{"formula": "rhombohedral HfCoGe2Si2", "sg": "R3m, rhombohedral", "case": "biaxially strained by -2% in the (11-20) plane", "xc": "GGA-PBE", "strain normal to the (11-20) plane [%]": 1.881}
{"formula": "trigonal Zn3SSeTe", "sg": "P3m1, trigonal", "case": "biaxially strained by -3% in the (11-20) plane", "xc": "GGA-PBE", "strain normal to the (11-20) plane [%]": 2.730}
{"formula": "Ru3Ir", "sg": "P-3m1", "case": "-1% biaxial strain in the (11-20) plane", "xc": "r²SCAN", "strain normal to the (11-20) plane [%]": 0.664}
{"formula": "hexagonal WMo6C7", "sg": "P-6m2, hexagonal", "case": "biaxially strained by -1.6% in the (11-20) plane", "xc": "r²SCAN", "strain normal to the (11-20) plane [%]": 1.043}